First-principles data

Crystal & Symmetry & Case & Method & Remark & Result \\
\hline
InKS & Cmcm & - & DFT (LDA) & doubtful: it includes the strain energy of another functional's geometry & ΔHf -0.84 eV atom⁻¹ \\
MgTa2O6 & P42/mnm & Re substituting for Ta, 1 in 8 & TASK & - & total magnetic moment per cell 2.001 μ_B; largest local spin magnetic moment μ_spin 1.815 μ_B \\
Ag₇Au₃ & C2/m & (001) slab, 14.3 Å thick & HSE12s & - & calculated band-gap energy 0.00 eV \\
ZnHg₂SeTe₂ & Cm & - & PET-OMat-S+D3(BJ) (machine-learned potential) & - & frequency of the lowest Γ-point optical mode (negative values denote imaginary frequencies) 19.88 cm^-1 \\
NbTaSrBaO₆ & F4̄3m & - & DFT-HSE06 & doubtful: it includes the strain energy of another functional's geometry & E_mix (ref. Ba₂TaNbO₆ and Sr₂TaNbO₆, both Fm3̄m) 3.524 meV/atom \\
SnGeSSe₃ & P1̄ & Te at the Se position (TeSe) (site 1 of 3), 1 of 12 replaced & r2SCAN+D3(BJ) & - & ΔE_sub 0.51 eV \\
Ga₇As₆Sb & Cm & S at the As position (SAs) (site 1 of 3), 1 of 12 replaced & DFT-HSE06 & - & calculated largest spacing between adjacent energy levels near the Fermi level 0.368 eV; calculated ε(lowest unoccupied) − ε(highest occupied) 0.000 eV \\
Al₂Au & - & film, in (311) orientation,, thickness ≈ 13 Å, Sn substituted for the outermost Al & DFT-HSE06 & - & work function 4.71 eV \\
SrGeP2 & I-42d & Ba substituting for Sr, 1 in 8 & DFT-r2SCAN & - & lattice parameter a 6.991 Å; lattice constant c 8.034 Å; average nearest-neighbor distance at the 4-coordinate dopant site 3.162 Å; ΔV_atom/V_atom 0.947 % \\
Pd₂Te₃ & R3̄m & (101̄1) slab, 14.3 Å thick & DFT-PBEsol & - & surface energy per unit area 0.73 J/m2 \\
Ag₄Y₄SeS₃Te₄ & Cm & - & DFT-r2SCAN & - & ρ_calc 5.844 g/cm^3; mean NN distance 2.772 Å; lattice parameter a 23.62 Å; b 4.534 Å; lattice constant c 7.864 Å; β (conventional cell) 96.34 deg \\
Sn₄Ni₂Co & C2/m & (001) slab, 15.0 Å thick & DFT-HSE06 & - & calculated band-gap energy 0.00 eV \\
Cu₂Sr₃BaO₆ & C2 & - & MACE-MPA-0 (machine-learned potential) & - & bulk modulus 93 GPa \\
FeRhNi2 & I4/mmm & (100) surface, 5.3 Å film & DFT-r2SCAN & - & magnetization M 1.48 μ_B/atom \\
Ir₂Nb₂Mg & P4/mbm & (100) slab, 3.8 Å thick & HSEsol & doubtful: it includes the strain energy of another functional's geometry & surface energy per unit area 2.61 J/m2 \\
AgLuCs₂F₆ & Fm3̄m & - & DFT-r2SCAN & - & lattice parameter a 9.161 Å; ρ_calc 5.725 g/cm^3; mean NN distance 2.388 Å; minimum distance between any two atoms 2.135 Å \\